DFT results

According to DFT-PBE, an isolated sheet of cadmium dichloride (R-3m, rhombohedral) (2-layer stack) has an electron affinity (EA) of 4.24 eV.